r2SCAN+D3(BJ) gives In replacing W (6-fold site) in a sheet of WSTe (1 in 12) an IP of 4.95 eV.
r2SCAN meta-GGA gives the (001) surface of Cd2SiO4 (Fddd) (14.8 Å film) an IP of 7.02 eV.